First-principles data

Crystal	Symmetry	System	Functional	Remark	top zone-centre optical mode [cm⁻¹]	expt.
lithium silver indium sulfide (LiAgIn2S4)	I-4	-	PBEsol	without LO-TO splitting	361	-
anatase HfO2	I41/amd	-1% biaxial strain in the (001) plane	MACE-MPA-0+D3(BJ) (machine-learned potential)	without LO-TO splitting	605	unstrained HfO2 (monoclinic, P21/c): highest zone-centre phonon = 774 cm⁻¹ (highest Raman-active mode, Raman spectroscopy)
rubidium tin fluoride (RbSnF3)	Pm-3m	in the unit cell of CsSnF3	PBEsol	without LO-TO splitting	113	-
Sb2Se2Te	-	freestanding sheet, both in-plane lattice constants changed by -1.5%	SevenNet-0 (machine-learned potential)	without LO-TO splitting	180	-
lead zinc selenide (PbZnSe2)	P3m1	-	optB88-vdW	without LO-TO splitting	208	-
sinoite (disilicon dinitride oxide)	-	-	PET-OMat-S (machine-learned potential)	without LO-TO splitting	1047	-
AlB3P4	Imm2	-	GFN1-xTB (tight binding)	doubtful: it relaxed to a cell whose proportions differ from the given one's by over 8%; without LO-TO splitting	970	-
Mg4SiGe3N8	P1	-	MACE-MPA-0 (machine-learned potential)	without LO-TO splitting	780	-
Ir-Sn compound IrSn2	Fm-3m	-	PBE	without LO-TO splitting	148	-
B2 TiRu	-	under 4.5 GPa	PBE	without LO-TO splitting	228	-
strontium palladium oxide (Sr2PdO3)	Immm	biaxially strained by +1.5% in the (100) plane, cell otherwise fixed	PBE	without LO-TO splitting	535	-
hafnium vanadium niobium silicide (HfVNb2Si8)	Imm2	-	MACE-MPA-0 (machine-learned potential)	without LO-TO splitting	420	-
ScAsSe2Te	-	freestanding sheet, in the unit cell of ScSbSe2Te	r2SCAN+D3(BJ)	without LO-TO splitting	250	-
cadmium zinc telluride (CdZnTe2)	P3m1	-	LDA	without LO-TO splitting	186	-
ZnTiCO	R3m	(10-10)-plane biaxial strain: +0.5%	PBE	without LO-TO splitting	705	-
barium zirconium ruthenium oxide (Ba3ZrRu2O9)	P-3m1	-	MACE-MPA-0 (machine-learned potential)	without LO-TO splitting	707	-